Simulation summary

HSE gives a neutral Hf vacancy (12-fold site) in Hf6FeNi (space group C2/m) (32-atom cell) a D(E) averaged from about 0.4 eV below to about 0.4 eV above EF of 0.678 states/eV per atom. OFR2 predicts that a neutral titanium-on-indium antisite in hexagonal Ti4InSnC2 (space group #187) (32-atom cell, μi = μi(pure element)) (remark: doubtful: it includes the strain energy of another functional's geometry) has an energy of formation of 1.35 eV. LAK gives the (110) surface of MgSbSe2Br (space group C2/m) (11.3 Å film) (remark: doubtful: it includes the strain energy of another functional's geometry) a surface energy γ of 0.25 J/m^2. r²SCAN gives rhombohedral Rh3Cu (space group #166) a ΔHf of 0.03 eV atom⁻¹. GGA-PBEsol predicts that a rhombohedral Co(0001) slab (space group #166) (slab thickness = 6.7 Å) has a magnetic moment of 1.69 Bohr magnetons per atom. r²SCAN+D3(BJ) predicts that a substitutional phosphorus impurity at the sulfur site (site 1 of 7) in triclinic Mo2V2S7Se (space group #1) (1 in every 14 substituted) has a lattice parameter a of 3.205 Å, a unit-cell parameter b of 5.567 Å, a lattice parameter c of 12.43 Å, an avg. dopant–NN distance (3 neighbors) of 2.295 Å and a relative change in volume per atom of 0.700 %. r²SCAN predicts that a neutral aluminum-on-titanium antisite in orthorhombic TiMoAuAl (space group #47) (32-atom simulation cell) has an average outward displacement of the defect's nearest neighbors of -0.005 Å and a maximum host-atom displacement of 0.039 Å. r²SCAN+SOC gives Lu substituting for Y (14-fold site) in Y6NiIn2 (space group P-62m) (1 in 18) a D(E) averaged from about 0.4 eV below to about 0.4 eV above EF of 1.205 states/eV per atom. GGA-PBEsol predicts that an orthorhombic CsBr3(010) slab (space group #62) (slab thickness = 16.4 Å) has a calculated Eg (direct) of 2.201 eV. r²SCAN gives a substitutional hydrogen impurity at the oxygen site (4-fold site) in orthorhombic PbO2 (space group #62) (1 in every 16 substituted) a substitution energy of 1.85 eV. GGA-PBEsol predicts that a neutral missing oxygen atom (site 1 of 4) in orthorhombic V2TaNbO8 (space group #35) (24-atom cell, μi = μi(pure element)) has an energy of formation of 5.75 eV. PET-MAD-S 1.6+D3(BJ) (machine-learned potential) gives orthorhombic Rb2LiAs (space group #63) a bulk modulus B0 of 17 GPa.